DFT results

Compound & Space group & Case & Theory & Remark & Result & measured \\
\hline
β-Ga2Se3 & Cc & C substituting for Ga (site 2 of 2), 1 in 12 & r²SCAN & - & total spin moment per cell 1 μ_B; largest atomic spin magnetic moment 0.496 μ_B & - \\
DyMn$_{2}$Ge$_{2}$ & I4/mmm, #139 & - & r²SCAN & - & DOS within ~0.2 eV of E$_{F}$ 0.833 states/eV per atom; degree of spin polarisation around E$_{F}$ -65.96 %; largest atomic spin magnetic moment 4.614 μ_B & ordered moment = 10.2 μB (for Dy) \\
Mg2Cd3STe4 & R3m & - & TM & - & electron effective mass m* 0.14 m_e & - \\
Ag$_{4}$Cu & C2/c, #15 & - & r²SCAN & - & computed band gap 0.00 eV & - \\
Ni$_{4}$Zn$_{3}$Ge & Fmmm, #69 & - & LDA & - & DOS within ~0.4 eV of E$_{F}$ 0.481 states/eV per atom & - \\
Au$_{3}$Cu$_{2}$ & Fmmm, #69 & - & HSE06 & - & computed band gap 0.00 eV & - \\
Cu4Pd3In3Sn2 & Cm & - & r²SCAN & - & DOS within ~0.4 eV of E$_{F}$ 0.368 states/eV per atom & - \\
Li$_{4}$TeO$_{5}$ & P$\bar{1}$, #2 & $\mathrm{Mg_{Li}}$ (site 2 of 5), 1 out of 16 & HSE06 & - & energy of substitution 0.61 eV & - \\
RhInBi & F-43m & Ir substituting for Rh, 1 in 8 & HSE06 & - & DOS within ~0.4 eV of E$_{F}$ 0.350 states/eV per atom & - \\
V$_{6}$CuAg$_{3}$ & Amm2, #38 & - & PET-OMat-S (machine-learned potential) & - & G$_{Hill}$ 38.16 GPa; aggregate Young's modulus Y (VRH) 104.4 GPa; highest Γ-point phonon frequency of the simulation cell 304.2 1/cm; ΔE$_{mix}$ vs. I4/mmm V$_{3}$Cu$_{2}$ and I4/mmm V$_{3}$Ag$_{2}$ 28.95 meV/atom; Poisson's ratio ν$_{H}$ in the Hill approximation 0.368; longitudinal sound velocity v$_{l}$ (polycrystalline) 4.827 km s⁻¹ & - \\
Sc$_{2}$Al$_{3}$Ge$_{2}$ & C2/m, #12 & (100) surface plane, 14.4 Å thick layer & HISS & doubtful: it includes the strain energy of another functional's geometry & specific surface energy 1.29 J/m2 & - \\
Ti$_{2}$Ta$_{2}$Ge$_{3}$Si$_{5}$ & C2, #5 & - & r2SCAN+SOC & - & DOS within ~0.4 eV of E$_{F}$ 0.297 states/eV per atom & - \\
IrGe$_{2}$ & Fm$\bar{3}$m, #225 & - & r2SCAN+SOC & - & computed band gap 0.00 eV & - \\
Ti$_{2}$Si$_{3}$C$_{5}$ & Imm2, #44 & $\mathrm{V_{C}}^{×}$ (next to 4 Si), 50 atoms per supercell, pure elements as reference & HSE06 & doubtful: it includes the strain energy of another functional's geometry & E$_{f}$ 2.80 eV & - \\
ZrV$_{4}$Mo & F$\bar{4}$3m, #216 & - & r²SCAN & - & DOS within ~0.4 eV of E$_{F}$ 1.280 states/eV per atom & - \\
PdNi$_{3}$Se$_{6}$ & R3, #146 & $\mathrm{V_{Ni}}^{×}$ (site 3 of 3), 30 atoms per supercell, pure elements as reference & BEEF-vdW & doubtful: it includes the strain energy of another functional's geometry & E$_{f}$ 0.94 eV & - \\
Au$_{5}$Ag$_{2}$In$_{3}$ & C2/c, #15 & - & PBEsol & - & computed band gap 0.00 eV & - \\
LaPdSn & P31m, #157 & $\mathrm{Pd_{Sn}}^{×}$, 27 atoms per supercell, pure elements as reference & r2SCAN+SOC & doubtful: it includes the strain energy of another functional's geometry & E$_{f}$ 0.79 eV & - \\
Ca$_{2}$Pd$_{6}$Sb$_{3}$ & P$\bar{6}$2m, #189 & - & r²SCAN & - & cell volume per atom 21.0 A^3/atom & - \\
CuAuInAlTe4 & I-4 & - & PET-OMat-S (machine-learned potential) & - & formation energy -0.29 eV atom⁻¹ & - \\
BaZn$_{3}$Ga & I4mm, #107 & $\mathrm{Zn_{i}}^{×}$, 25 atoms per supercell, pure elements as reference & r2SCAN+SOC & doubtful: it includes the strain energy of another functional's geometry & E$_{f}$ 0.92 eV & - \\
MgCd3Hg2Te6 & P1 & Zn substituting for Hg (site 1 of 2), 1 in 4 & r²SCAN & - & energy of substitution -0.67 eV & - \\
AlSnS$_{2}$ & R$\bar{3}$m, #166 & (11$\bar{2}$0) surface plane, 8.6 Å thick layer & BLYP & - & E$_{vac}$ − E$_{F}$ 4.98 eV & - \\
Ca$_{3}$Pd$_{2}$ & P4/mbm, #127 & (100) surface plane, 15.4 Å thick layer & vdW-DF-C09 & doubtful: it includes the strain energy of another functional's geometry & specific surface energy 1.07 J/m2 & - \\
Rb2AgCoCl6 & P-3m1 & - & WC & - & wavenumber of the lowest-lying optical phonon at the Brillouin zone centre (negative if imaginary) 48.30 1/cm & - \\
Cs$_{2}$OsCl$_{5}$Br & I4mm, #107 & $\mathrm{I_{Br}}$, 1 out of 4 & r2SCAN-L & doubtful: it includes the strain energy of another functional's geometry & energy of substitution 0.50 eV & - \\
Hf$_{2}$WAl$_{3}$ & R$\bar{3}$m, #166 & $\mathrm{Si_{Al}}$, 1 out of 12 & LDA & - & DOS within ~0.4 eV of E$_{F}$ 0.644 states/eV per atom & - \\
Mn$_{2}$Pt$_{5}$Zn & Pbam, #55 & (100) surface plane, 5.4 Å thick layer & HSE06 & - & computed band gap 0.00 eV & - \\
Ni$_{6}$In$_{2}$SnSb & Pmm2, #25 & $\mathrm{V_{In}}^{×}$ (site 1 of 2), 30 atoms per supercell, pure elements as reference & HSE06 & doubtful: it includes the strain energy of another functional's geometry & E$_{f}$ 3.14 eV & - \\
W$_{6}$PCl$_{17}$ & Imm2, #44 & $\mathrm{V_{W}}^{×}$ (8-fold site), 24 atoms per supercell, pure elements as reference & optB88-vdW & doubtful: it includes the strain energy of another functional's geometry & E$_{f}$ 2.09 eV & - \\
Zr$_{3}$NbCo$_{8}$ & Cm, #8 & $\mathrm{V_{Zr}}^{×}$ (next to 12 Co and 4 Zr), 36-atom supercell & SCAN+rVV10 & doubtful: the average over energy may be far from the value at the Fermi level itself, and can even change the other way & DOS within ~0.4 eV of E$_{F}$ 1.269 states/eV per atom & - \\
BaMnP$_{2}$S$_{8}$ & P$\bar{3}$, #147 & - & PBEsol & - & formation energy -0.67 eV atom⁻¹ & - \\